| Crystal | Symmetry | Functional | Band gap of a free layer in HSE06 [eV] |
|---|---|---|---|
| Se1 Si1 | Cmc21 | hybrid DFT (HSE06) | 1.48 |